First-principles data

| formula | space group | case | functional | magnetic moment [μ_B/atom] |
|---|---|---|---|---|
| monoclinic MoTa2VO8 | Cm | +1% equibiaxial strain in (001), other strain components zero | HSEsol | 0.25 |
| rhombohedral Zr2FeCo3 | R-3m | - | DFT-PBE | 0.50 |
| H4FePtO4 | P2/m | - | r²SCAN+rVV10 | 0.21 |
| monoclinic iron phosphorus trisulfide | C2/m | under biaxial strain of +1.5% in the (001) plane | HSEsol | 0.80 |